## CoGa₃ (100) [P4₂/mnm] on Al (100) [Fm-3m]
r²SCAN+rVV10 results
work of separation per unit area: 2.33 J m⁻²
shortest film–substrate distance: 2.47 Å
contact potential difference Φ(CoGa₃) − Φ(Al): -0.152 eV

## ordered BeGeAs₀.₅P₁.₅ (C2)
HSE06 with spin-orbit coupling where it matters, over all directions results
average electron effective mass: 0.42 m_0

## Pt(111) on ZrSiO4(101) (zircon structure)
r²SCAN+rVV10 with HSE06 band edges results
Schottky barrier height for electrons: 4.11 eV

## LaSeF (0001) [P6₃/mmc] grown on Cu₂ZnSiS₄ (010) [Pmn2₁]
r²SCAN+rVV10 with HSE06 band edges results
hole barrier from LaSeF into Cu₂ZnSiS₄: 1.26 eV
electron barrier from Cu₂ZnSiS₄ into LaSeF: 1.01 eV

## NiSi (111) [Pnma] on NaMgAs (001) [P4/nmm]
r²SCAN+rVV10 results
shortest film–substrate distance: 2.38 Å
interface dipole (ID): 2.24 eV

## junction between GaN and AlGaN (Al content 12.5%) (substrate: AlN(0001))
HSE06 + SOC results
electron barrier from GaN into Al₀.₁₂₅Ga₀.₈₇₅N: 0.146 eV
theoretical energy gap of GaN: 3.32 eV
theoretical energy gap of Al₀.₁₂₅Ga₀.₈₇₅N: 3.58 eV

## Fm-3m CoSi2(111) on Fm-3m Mg2Si(111)
r²SCAN+rVV10 results
remark: this method failed a lab check: work of separation
work of separation per unit area: 1.22 J m⁻²

## 1L-Mo₀.₂₅W₀.₇₅Te₂/1L-PtSeTe
r²SCAN+rVV10 with HSE06 band edges results
remark: this method failed a lab check: barrier for holes
hole barrier from PtSeTe into Mo₀.₂₅W₀.₇₅Te₂: 0.0600 eV

## Ta₄AlC₃ (0001) [P6₃/mmc] on BaSe (100) [Fm-3m]
r²SCAN+rVV10 results
remark: this method failed a lab check: work of separation
work of separation per unit area: 1.21 J m⁻²

## CsO (010) [Immm] grown on Bi₂Se₃O₁₀ (11-1) [C2/c]
r²SCAN+rVV10 with HSE06 band edges results
hole barrier from CsO into Bi₂Se₃O₁₀: 3.08 eV
electron barrier from Bi₂Se₃O₁₀ into CsO: 1.62 eV

## junction between InAlP (In content 56.25%) and Ge (substrate: MgS₀.₅₆₂₅Se₀.₄₃₇₅(110))
HSE06 + SOC results
hole barrier from In₀.₅₆₂₅Al₀.₄₃₇₅P into Ge: -1.31 eV
theoretical energy gap of In₀.₅₆₂₅Al₀.₄₃₇₅P: 2.17 eV
theoretical energy gap of Ge: 0.281 eV

## GdTaO₄ (001) [P2/c] on GaAs (110) [F-43m]
r²SCAN+rVV10 results
work of separation per unit area: 0.815 J m⁻²
shortest film–substrate distance: 1.94 Å
interface dipole (ID): -0.487 eV

## P42/mnm SnO2(101) on C2/m Ga2O3(100)
r²SCAN+rVV10 with HSE06 band edges results
hole barrier from SnO₂ into Ga₂O₃: 0.222 eV
electron barrier from Ga₂O₃ into SnO₂: -1.09 eV

## Ti₅Si₄ (100) [P4₁2₁2] on NaErS₂ (0001) [R-3m]
r²SCAN+rVV10 results
remark: this method failed a lab check: work of separation
work of separation per unit area: 0.796 J m⁻²

## Ta₃I₇ (001) [Cmce] grown on HfGeO₄ (001) [I4₁/a]
r²SCAN+rVV10 with HSE06 band edges results
hole barrier from Ta₃I₇ into HfGeO₄: 2.86 eV
electron barrier from HfGeO₄ into Ta₃I₇: -2.14 eV

## Sn (110) [I4₁/amd] on HfZrO₄ (110) [P-1] [baddeleyite (110)], fit 2
r²SCAN+rVV10 results
remark: this method failed a lab check: work of separation
work of separation per unit area: 0.808 J m⁻²